Calculated properties

Calculations on the etch step (*O)3Hf(OH) + HF(g) + H2O(g) → (*O)3HfF + H2O(g) + H2O(g) (HF replacing OH, with H2O as the proton's relay; Hf in place of the reacting Si atom) on (101) surface of α-cristobalite SiO2 with a single-silanol density of 4.9 nm⁻² (cell area 1.63 nm²) with HSE06-D3(BJ)//r2SCAN+rVV10 with a ωB97M-V cluster correction (remark: not checked against measurements) yield an E(separated products) − E(separated reactants) of -0.49 eV, a ΔE_rxn from isolated reactants to adsorbed products (before desorption) of -1.53 eV and an E_des (both gaseous products together) of 1.04 eV.

With RPBE//rev-vdW-DF2, we obtain for BHOH(ads) → BOH(ads) + H(ads) on the Mo(110) surface (remark: not checked against measurements) an energy change of the surface reaction, each species adsorbed on its own of -0.14 eV.

Calculations on Ru(C2H5)(ads) → Ru(CH3CH)(ads) + H(ads) on the Ru(10-15) surface with optB88-vdW//rev-vdW-DF2 (remark: this method puts whole depositions too far uphill) yield an energy change of the surface reaction, each species adsorbed on its own of -0.26 eV.

Calculations on WF5(ads) → WF4(ads) + F(ads) on the W(110) surface with rev-vdW-DF2 (remark: this method puts whole depositions too far uphill) yield an energy change of the surface reaction, each species adsorbed on its own of -0.54 eV.

Calculations on the reaction N-H* + PCl3 → N-PCl2* + HCl on amorphous Si2N2O surface terminated with 1.7 NH2, 3.4 OH and 3.4 NH groups per nm² (surface cell area 1.18 nm²) with r2SCAN+rVV10 (remark: not checked against measurements; its edge-sharing tetrahedra may be unusually reactive; one patch of a glass that a learned potential made; the slab has a lower form) yield a ΔE, separated reactants → separated products of -0.21 eV.

With r2SCAN+rVV10, we obtain for the etch step F2(g) → F (on its neighbour Si and a further Si) + F (on the site's own Si), with the surface's Si-Si parted (the first reaction of F2 near the Si-Si back bond of (*Si)3SiH) on Si(111) capped by a monolayer of H, one on each topmost Si (1.15 nm² supercell) (remark: not checked against measurements) a reaction energy from the separated reactants to the product of -5.20 eV.

Calculations on the reaction MoCl* + H* → Mo* + HCl* on Mo/Si-terminated tetragonal MoSi2(110) with optB88-vdW//rev-vdW-DF2 (remark: this method puts whole depositions too far uphill) yield an energy change of the surface reaction, each species adsorbed on its own of 1.91 eV.

With r2SCAN+rVV10, we obtain for the etch step ClF3(g) → Cl (on 3 Rh) + 2 F (each on 1 Rh) + F (on 3 Rh) (ClF3 breaking its Cl-F bond) on bare Rh(111) (0.99 nm² cell) (remark: not checked against measurements; r2SCAN+rVV10's magnetism here may be an artefact) a reaction energy from the separated reactants to the product of -8.23 eV.

With rev-vdW-DF2, we obtain for the reaction Ir(MeCp)(cod)* + O* → Ir(cyclo[CCH2CH2CHCHCH2CH2CH])(MeCp)* + OH* on Ir(111) (cod: 1,5-cyclooctadiene) (remark: this method puts whole depositions too far uphill) an energy change of the surface reaction, each species adsorbed on its own of -2.38 eV.

Calculations on the reaction triazole → C2H3N3* (with its ring open; triazole = 1,2,4-triazole) on bare Cu(111) (0.88 nm² cell) with rev-vdW-DF2//r2SCAN+rVV10 (remark: not checked against measurements) yield an adsorbed-product state energy with respect to the isolated reactants (with annealing of the surface) of -0.82 eV.

With rev-vdW-DF2 on r2SCAN+rVV10 geometries, we obtain for the reaction Si-O + H2O → Si-OH + H-O of one molecule with one Si-O bond in Si40O40N18C10H14 model of amorphous SiOCN with 11 at.% hydrogen (a single 1.65 Å bond, picked for its low TS energy, between the attacked Si (bound to 2 O, 2 N) and the leaving O (bound to 2 Si, bond angle 134°)) (remark: the same calculation in r2SCAN+rVV10 missed its lab check on reaction energies; the glass is a bond-switching model) an overall reaction energy from the free gas molecule and guest-free glass to the product (negative if downhill) of -0.71 eV.

With rev-vdW-DF2, we obtain for the reaction Ru(OH)* → RuO* + H* on Ru/Si-terminated CsCl-type RuSi(110) (remark: this method puts whole depositions too far uphill) an energy change of the surface reaction, each species adsorbed on its own of 0.59 eV.

With RPBE//rev-vdW-DF2, we obtain for the H2(a) → 2 H(a) step on an Al3Ta(110) slab with Al termination (remark: not checked against measurements) an energy change of the surface reaction, each species adsorbed on its own of 0.28 eV.

With RPBE//rev-vdW-DF2, we obtain for the reaction SiHBr* → SiH* + Br* on Si-terminated C54-TiSi2(111) (remark: not checked against measurements) an energy change of the surface reaction, each species adsorbed on its own of 0.22 eV.

Calculations on the reaction SiClF3* → SiF3* + Cl* on Ni/Si-terminated NiSi(111) with rev-vdW-DF2 (remark: not checked against measurements) yield an energy change of the surface reaction, each species adsorbed on its own of -1.31 eV.

With r2SCAN+rVV10//rev-vdW-DF2, we obtain for Ta(NH)F5(ads) → Ta(NH)F4(ads) + F(ads) on ε-TaN(10-11) (N termination) (remark: this method puts whole depositions too far uphill) an energy change of the surface reaction, each species adsorbed on its own of -1.12 eV.